At the LAK on r2SCAN geometries level, an In atom (bonded to 5 O; 3.82 Å from the defect) at an O vacancy holding one H (charge +1; as H on metal; the missing O was bonded to 4 In; nearest metals In at 2.1 Å, In at 2.2 Å, In at 2.3 Å, In at 2.8 Å and In at 3.8 Å) in amorphous In-Ga-Zn-O (In:Ga:Zn = 4:1:1) (remark: such values missed their lab check, which had only other elements; a learned potential made the glass) shows a ¹¹⁵In quadrupolar coupling constant C_Q of 265 MHz.
At the HSE06 on r2SCAN geometries level, an In atom (with a share of the trapped electrons; neighbours O at 2.12, 2.17, 2.19 and 2.29 Å; nearest metal In at 2.88 Å; 2.2 Å from the defect) at an O vacancy holding one H (charge -1; as H on metal; the missing O was bonded to 2 In and 1 Zn; nearest metals Zn at 1.9 Å, In at 2.1 Å, In at 2.2 Å, Zn at 2.6 Å and Zn at 2.9 Å) in a-InZnO (In:Zn = 1:3) (remark: such values missed their lab check, which had only other elements; a learned potential made the glass; it may ionize in a larger cell; metals trap two of the electrons, and in HSE06 such forms are almost never as stable as charge +1) shows a ¹¹⁵In quadrupolar coupling constant C_Q of 180 MHz and an EFG tensor asymmetry of 0.50.
According to HSE06 on r2SCAN geometries, an In atom (bonded to 6 O; to 5 O without the defect; 3.89 Å from the defect) at an O vacancy holding two H (charge +2; as one H on metal and a hydroxyl; the missing O was bonded to 2 In and 2 Zn; nearest metals In at 1.9 Å, Zn at 2.1 Å, Zn at 2.2 Å, In at 2.6 Å and Zn at 3.7 Å) in amorphous In-Ga-Zn-O (In:Ga:Zn = 5:1:3) (remark: such values missed their lab check, which had only other elements; a learned potential made the glass) has a ¹¹⁵In quadrupolar coupling constant C_Q of 365 MHz.
At the HSE06 on r2SCAN geometries level, an In atom (bonded to 6 O; 3.13 Å from the defect) at interstitial H (charge -1; as a hydroxyl; nearest metals Ga at 2.5 Å, Ga at 2.6 Å, In at 2.9 Å, In at 3.1 Å and Ga at 3.3 Å) in a-InGaO (In:Ga = 1:2) (remark: such values missed their lab check, which had only other elements; a learned potential made the glass; it may ionize in a larger cell; metals trap two of the electrons, and in HSE06 such forms are almost never as stable as charge +1) shows a ¹¹⁵In quadrupolar coupling constant C_Q of 240 MHz.
At the LAK on r2SCAN geometries level, an In atom (bonded to 4 O; to 5 O without the defect; 2.37 Å from the defect) at an O vacancy (charge +2; the missing O was bonded to 4 In and 1 Zn; nearest metals Zn at 2.3 Å, In at 2.4 Å, In at 2.4 Å, In at 2.5 Å and In at 2.8 Å) in a-InZnO (In:Zn = 2:1) (remark: such values missed their lab check, which had only other elements; a learned potential made the glass; includes a lasting rearrangement of the glass; the sign means little, as η is near 1) shows a ¹¹⁵In quadrupolar coupling constant C_Q of 270 MHz.
According to r²SCAN, an In atom (bonded to 6 O; 2.56 Å from the defect) at interstitial H (charge +1; as a hydroxyl; nearest metals Zn at 2.5 Å, In at 2.6 Å, Zn at 2.7 Å, Ga at 2.9 Å and Zn at 2.9 Å) in amorphous In-Ga-Zn oxide (In:Ga:Zn = 2:1:1) (remark: such values missed their lab check, which had only other elements; a learned potential made the glass; includes a lasting rearrangement of the glass) has a ¹¹⁵In quadrupolar coupling constant C_Q of 188 MHz and an EFG tensor asymmetry of 0.72.
At the r²SCAN level, an In atom (bonded to 6 O; 3.37 Å from the defect) at interstitial H (charge -1; as H on metal; nearest metals Zn at 1.6 Å, In at 1.9 Å, Zn at 2.4 Å, Zn at 2.5 Å and Ga at 2.9 Å) in amorphous In-Ga-Zn-O (In:Ga:Zn = 2:1:3) (remark: such values missed their lab check, which had only other elements; a learned potential made the glass; usually not the lowest form at this charge; the sign means little, as η is near 1) shows a ¹¹⁵In quadrupolar coupling constant C_Q of 169 MHz and an EFG tensor asymmetry of 0.90.
According to HSE06 on r2SCAN geometries, an In atom (bonded to 5 O and 1 H; to 5 O without the defect; 2.04 Å from the defect) at interstitial H (charge -1; as H on metal; nearest metals Ga at 1.6 Å, In at 2.0 Å, Ga at 2.7 Å, In at 2.7 Å and Ga at 3.3 Å) in a-InGaO (In:Ga = 1:1) (remark: such values missed their lab check, which had only other elements; a learned potential made the glass; usually not the lowest form at this charge) has a ¹¹⁵In quadrupolar coupling constant C_Q of 194 MHz.